With DFT-PBE, we obtain for a nanosheet of SnS2 a valence band maximum below the vacuum level of 6.81 eV.
Calculations on A15 V3Pb (+1.6% strain along the [111] axis, no transverse cell relaxation) with DFT (LDA) yield a DOS near EF (about ±0.2 eV) of 1.339 states/eV per atom, an elastic strain energy of 2.464 meV/atom and a uniaxial stress σ (positive in tension) of 3.093 GPa.